Simulation summary

Ir in place of one Al atom 4.0 Å below the Al-terminated Al3Ti(110) surface, Ir relaxes off the site
functional: RPBE on rescaled rev-vdW-DF2 geometries
remark: the same calculation in rev-vdW-DF2 missed its lab check on pure metals
formation energy of substitutional Ir on the Al site (referenced to the elemental solids): 0.18 eV

Ni(111) (FM state) with Nb on one Ni site 2.0 Å deep
functional: rev-vdW-DF2
remark: this method missed its lab check on pure metals
E_f(Nb_Ni) vs. solid Nb and FM bulk Ni: -1.06 eV
energy change on moving the impurity to this site from an equivalent site 4.0 Å below the surface: -0.31 eV

one substitutional W at a first-layer N site on TiN(100), W relaxes off the site
functional: BEEF-vdW on rescaled rev-vdW-DF2 geometries
remark: the same calculation in rev-vdW-DF2 missed its lab check on pure metals
E_sub(W_N), references solid W and gaseous NH₃ − 3/2 H₂: 5.58 eV
energy change on moving the impurity to this site from an equivalent site 4.3 Å below the surface: -5.04 eV

substitutional Rh at the Ir site 2.3 Å below the Al/Ir-terminated IrAl(110) surface
functional: rev-vdW-DF2
remark: this method missed its lab check on pure metals
formation energy of substitutional Rh on the Ir site (referenced to the elemental solids): -0.31 eV
energy change on moving the impurity to this site from an equivalent site 4.4 Å below the surface: -0.06 eV

P at an Ta site in a-Ta₄N, mean over sites
functional: r²SCAN
remark: not checked against measurements; a learned potential made the glass
substitution energy with bulk P and bulk Ta as reference states: -0.96 eV

Ti-doped Ru(101̄1) (one substitutional dopant, site 4.4 Å below the surface)
functional: RPBE on rescaled rev-vdW-DF2 geometries
remark: the same calculation in rev-vdW-DF2 missed its lab check on pure metals
formation energy of substitutional Ti on the Ru site (referenced to the elemental solids): -1.04 eV

In-doped Mo(111) (one substitutional dopant, site 0.7 Å below the surface)
functional: r2SCAN+rVV10 on rescaled rev-vdW-DF2 geometries
remark: the same calculation in rev-vdW-DF2 missed its lab check on pure metals
substitutional impurity formation energy (μ_In set by gaseous InH₃ minus 3/2 H₂, μ_Mo by bulk solid Mo): -2.29 eV
energy change on moving the impurity to this site from an equivalent site 5.2 Å below the surface: -1.61 eV

Nb_Ti in C49-TiSi₂(021) (Si termination, site depth 1.0 Å), axes a < c < b
functional: rev-vdW-DF2
remark: this method missed its lab check on pure metals; the real surface would probably be partly covered by its own adatoms
formation energy of substitutional Nb on the Ti site (referenced to the elemental solids): 0.27 eV
energy change on moving the impurity to this site from an equivalent site 4.5 Å below the surface: -0.04 eV

Ni in place of one Mo atom 4.6 Å below the Si-terminated hexagonal MoSi2(10-11) surface
functional: r2SCAN+rVV10 on rescaled rev-vdW-DF2 geometries
remark: the same calculation in rev-vdW-DF2 missed its lab check on pure metals
E_f(Ni_Mo) referenced to solid Mo and FM bulk Ni: 1.84 eV

Nb on W's site in amorphous Ni55W45, mean over sites
functional: r²SCAN
remark: not checked against measurements; a learned potential made the glass; only 1 site gave a value
substitution energy with bulk Nb and bulk W as reference states: -0.55 eV

(111) face of platinum with one niobium atom incorporated substitutionally in its first atomic layer
functional: r2SCAN+rVV10 on rescaled rev-vdW-DF2 geometries
remark: the same calculation in rev-vdW-DF2 missed its lab check on pure metals
formation energy of substitutional Nb on the Pt site (referenced to the elemental solids): -2.64 eV
energy change on moving the impurity to this site from an equivalent site 4.6 Å below the surface: 1.00 eV

(0001) face of titanium with one germanium atom incorporated substitutionally in its first atomic layer
functional: rev-vdW-DF2
remark: this method missed its lab check on pure metals; magnetic, but relaxed without spin
formation energy of substitutional Ge on the Ti site (referenced to the elemental solids): -2.24 eV
energy change on moving the impurity to this site from an equivalent site 4.5 Å below the surface: -0.61 eV

substitutional Sc at the Mo site 0.6 Å below the Si-terminated Mo₃Si(110) surface
functional: r2SCAN+rVV10 on rescaled rev-vdW-DF2 geometries
remark: the same calculation in rev-vdW-DF2 missed its lab check on pure metals
formation energy of substitutional Sc on the Mo site (referenced to the elemental solids): -1.40 eV
energy change on moving the impurity to this site from an equivalent site 4.1 Å below the surface: -1.41 eV

Ge at an Ti site in a-Ti₄₂Si₈N₅₀, mean over sites
functional: RPBE on r2SCAN geometries
remark: not checked against measurements; a learned potential made the glass
substitution energy with bulk Ge and bulk Ti as reference states: 3.68 eV

Li at an Ti site in a-Ru₅₀Ti₅₀, mean over sites
functional: PBEsol on r2SCAN geometries
remark: not checked against measurements; a learned potential made the glass; only 1 site gave a value
substitution energy with bulk Li and bulk Ti as reference states: 1.39 eV

Hf at an Ta site in a-Ir₄₅Ta₅₅, mean over sites
functional: RPBE on r2SCAN geometries
remark: not checked against measurements; a learned potential made the glass; only 2 sites gave a value
substitution energy with bulk Hf and bulk Ta as reference states: 0.19 eV

H in place of one Si atom 1.5 Å below the Si-terminated IrSi(011) surface, axes b < a < c, H sits at the side of the vacancy, whose formation is included
functional: r2SCAN+rVV10 on rescaled rev-vdW-DF2 geometries
remark: the same calculation in rev-vdW-DF2 missed its lab check on pure metals
E_sub(H_Si), references ½ H₂ gas and solid Si: 2.70 eV

Rh in place of one W atom 3.1 Å below the Si-terminated tetragonal WSi2(112) surface
functional: BEEF-vdW on rescaled rev-vdW-DF2 geometries
remark: the same calculation in rev-vdW-DF2 missed its lab check on pure metals
formation energy of substitutional Rh on the W site (referenced to the elemental solids): -0.22 eV
energy change on moving the impurity to this site from an equivalent site 5.1 Å below the surface: -0.31 eV

substitutional Mo at the Ti site 5.1 Å below the Si/Ti-terminated Ti₅Si₃(0001) surface
functional: r2SCAN+rVV10 on rescaled rev-vdW-DF2 geometries
remark: the same calculation in rev-vdW-DF2 missed its lab check on pure metals; the slab may have a lower magnetic state
formation energy of substitutional Mo on the Ti site (referenced to the elemental solids): 0.82 eV

Sc-doped Cu(111) (one substitutional dopant, site 4.1 Å below the surface)
functional: BEEF-vdW on rescaled rev-vdW-DF2 geometries
remark: the same calculation in rev-vdW-DF2 missed its lab check on pure metals
formation energy of substitutional Sc on the Cu site (referenced to the elemental solids): -0.24 eV

substitutional I at the Si site 0.7 Å below the Si/Ti-terminated TiSi(210) surface, axes b < c < a, I relaxes off the site
functional: RPBE on rescaled rev-vdW-DF2 geometries
remark: the same calculation in rev-vdW-DF2 missed its lab check on pure metals
formation energy of substitutional I on the Si site relative to HI(g) − 1/2 H₂(g) and Si(s): 0.59 eV
energy change on moving the impurity to this site from an equivalent site 5.0 Å below the surface: -3.82 eV

substitutional Nb at the Ni site 3.3 Å below the Ni/Si-terminated NiSi(010) surface, axes b < a < c
functional: r2SCAN+rVV10 on rescaled rev-vdW-DF2 geometries
remark: the same calculation in rev-vdW-DF2 missed its lab check on pure metals
E_f(Nb_Ni) vs. solid Nb and FM bulk Ni: 1.93 eV
energy change on moving the impurity to this site from an equivalent site 5.0 Å below the surface: -0.20 eV

Re at an W site in a-Ta₄₀W₃₅Si₂₅, mean over sites
functional: PBEsol on r2SCAN geometries
remark: not checked against measurements; a learned potential made the glass; only 2 sites gave a value
substitution energy with bulk Re and bulk W as reference states: -0.36 eV

Li on Nb's site in amorphous NbN, mean over sites
functional: r²SCAN
remark: not checked against measurements; a learned potential made the glass
substitution energy with bulk Li and bulk Nb as reference states: 0.30 eV